DFT results

compound  symmetry  system  theory  volume [A^3/atom]
In2NAs  P3m1  -1.5% biaxial strain in the (10-10) plane  DFT-PBEsol  20.9
MgInBr2Cl  P4/mmm  -  SevenNet-0 (machine-learned potential)  28.6
Sr2AuP  R3m  -  WC  30.0
HfVGa  P4/nmm  -  WC  16.5